Calculated properties

| formula | system | functional | remark | zero phonon line (hole capture at charge 0) [eV] | relaxation energy (hole capture at charge 0) [eV] | mean phonon energy (hole capture at charge 0) [meV] | lower bound on the Huang Rhys factor (hole capture at charge 0) | classical barrier to nonradiative capture (hole capture at charge 0) [eV] | emission width at 300 K (hole capture at charge 0) [eV] |
|---|---|---|---|---|---|---|---|---|---|
| α-quartz SiO2 | Pd_i center | r2SCAN with HSE06 band edges | a lower state may be missing | 4.25 | 1.63 | 60 | 27.1 | 1.06 | 0.81 |